- Si, Zn on a lattice site complexed with Al on a lattice site, net magnetization 1 μB (q = 0), 0 μB (q = -1): HISS (remark: from an extrapolated curve; such values missed their lab check) relaxation energy (charge 0, from the geometry of charge -1) 0.12 eV, Huang Rhys factor (charge 0, from the geometry of charge -1) 5.0
- alpha-quartz SiO₂, Sn substituting for Si complexed with Ge substituting for Si, net magnetization 0 μB (q = 0), 1 μB (q = -1): r²SCAN (remark: the same atoms are lower as another defect; such values missed their lab check) relaxation energy (charge 0, from the geometry of charge -1) 1.94 eV, relaxation energy (charge -1, from the geometry of charge 0) 1.42 eV
- HfZrO4 [Pc], F on O's site next to interstitial H, on the O site with 1 Hf + 2 Zr neighbours at a mean 2.11 Å, net spin 0 μB at charge 0 and 1 μB at charge -1: HSE06 (remark: one charge is never the lowest (negative U); from an extrapolated curve; such values missed their lab check) relaxation energy (charge -1, from the geometry of charge 0) 0.87 eV, Huang Rhys factor (charge -1, from the geometry of charge 0) 27
- 4H-SiC [P6₃mc, hexagonal], H in an interstitial position complexed with P substituting for C, at the k site of the C sublattice, magnetization 0 μB (charge state +2) and 1 μB (charge state +1), metastable geometry in charge state +1: HSE06 (remark: one charge is never the lowest (negative U); it has rearranged away from the named sites; the pair isn't bound at some charges; such values missed their lab check) relaxation energy (charge +2, from the geometry of charge +1) 0.44 eV
- GaP, Cl substituting for P, net magnetization 0 μB (q = +2), 1 μB (q = +1): DD-r2SCAN (remark: one charge is never the lowest (negative U); such values missed their lab check) relaxation energy (charge +2, from the geometry of charge +1) 0.06 eV, Huang Rhys factor (charge +2, from the geometry of charge +1) 1.9, effective phonon energy (charge +2, along the +2/+1 configuration coordinate) 23 meV, relaxation energy (charge +1, from the geometry of charge +2) 0.05 eV, Huang Rhys factor (charge +1, from the geometry of charge +2) 1.8, effective phonon energy (charge +1, along the +2/+1 configuration coordinate) 23 meV
- GaN, missing Ga atom complexed with Fe substituting for Ga, net magnetization 2 μB (q = 0), 3 μB (q = -1): DD-r2SCAN (remark: the spin is unsure; may be a broken-symmetry spin state; such values missed their lab check) relaxation energy (charge 0, from the geometry of charge -1) 0.54 eV, Huang Rhys factor (charge 0, from the geometry of charge -1) 13, effective phonon energy (charge 0, along the 0/-1 configuration coordinate) 35 meV, relaxation energy (charge -1, from the geometry of charge 0) 0.48 eV, Huang Rhys factor (charge -1, from the geometry of charge 0) 11, effective phonon energy (charge -1, along the 0/-1 configuration coordinate) 38 meV
- diamond (C), Y on a lattice site, net magnetization 0 μB (q = +1), 1 μB (q = 0): r²SCAN (remark: the spin is unsure; may be a broken-symmetry spin state; such values missed their lab check) relaxation energy (charge +1, from the geometry of charge 0) 0.08 eV, Huang Rhys factor (charge +1, from the geometry of charge 0) 1.3, effective phonon energy (charge +1, along the +1/0 configuration coordinate) 62 meV, relaxation energy (charge 0, from the geometry of charge +1) 0.08 eV, Huang Rhys factor (charge 0, from the geometry of charge +1) 1.3, effective phonon energy (charge 0, along the +1/0 configuration coordinate) 62 meV
- InGaZnO4 [P2/m], N on O's site next to Sn on In's site, with its cations ordered, on the In site with 6 O neighbours at a mean 2.19 Å and the O site with 1 Ga + 3 In neighbours at a mean 2.15 Å, net spin 1 μB at charge +3 and 2 μB at charge +2, in a metastable form at charge +2: HSE06 (remark: it has rearranged away from the named sites; one charge is never the lowest (negative U); the pair isn't bound at some charges; such values missed their lab check) relaxation energy (charge +3, from the geometry of charge +2) 1.35 eV